DFT results

At the r2SCAN level, Zr substituting for Ti in Ti2Mo [I4/mmm] (1 in 18) shows a substitution energy of 0.18 eV. At the MS-B86bl level, Ag substituting for Rh (site 4 of 5) in Rh10GeAs4 [C2/m] (1 in 30) (remark: doubtful: it includes the strain energy of another functional's geometry) shows a substitution energy of 0.77 eV. According to r2SCAN, MnCo4Ni8 (100) [No. 12] (3.9 Å slab) has an avg. NN distance rNN of 2.363 Å, an extent of the slab's atomic coordinates along the surface normal of 3.402 Å and a minimum interatomic distance of 2.268 Å. At the LDA level, NiAs-type PtSn [No. 194] shows a density of states within about 0.4 eV of the Fermi energy of 0.393 states/eV per atom. According to PET-OMat-S (machine-learned potential), the (010) surface of Pt5Cu7 [C2/m] (12.1 Å film) has a γ_surf of 1.62 J/m². At the HSE06 level, MgCe2Cu2 (100) [No. 127] (3.9 Å slab) shows a workfunction of 2.80 eV. At the MACE-MPA-0 (machine-learned potential) level, a neutral Cu-on-Al antisite (14-fold site) in IrCuAl2 [Cmme] (32-atom cell, from the pure elements) shows an E_form of 1.55 eV. At the r2SCAN level, a neutral Ga_Al center (site 4 of 4) in Ga4Al4N7P [No. 8] (32-atom simulation cell) shows a mean outward displacement of first-shell atoms from the defect site of 0.045 Å and a max. displacement of host atoms of 0.053 Å. According to BEEF-vdW, an atomically thin sheet of RuInI6 [No. 5] (2 monolayers) has a magnetization M of 0.12 μB per atom. According to LDA, Nb substituting for Si (site 2 of 4) in SiO2 [P1] (12.5% Nb) (remark: doubtful: differences from other cells or methods may come from unequal k-meshes, smearings or other settings) has a maximum atom-resolved spin moment of 0.727 μ_B. According to HSE06, V3W2Mo3 (100) [No. 71] (4.6 Å slab) has a workfunction of 4.12 eV. According to LDA, Ca3YZr2N6 (010) [No. 12] (5.0 Å slab) has a density of states within about 0.2 eV of the Fermi energy of 0.607 states/eV per atom.